As measured, Fe3C (Pnma) has a formation enthalpy of 25.1 kJ/mol (298 K). epsilon-iron carbide was studied in r²SCAN, where its formation energy per atom equals 0.15 eV atom⁻¹.